Calculated properties

* HfZrTiSe₆ in Cm, No. 8: DFT-LDA (remark: doubtful: it includes the strain energy of another functional's geometry) ΔH_mix relative to Zr₂TiSe₆ (C2/m) and Hf₂TiSe₆ (C2/m) 0.169 meV atom⁻¹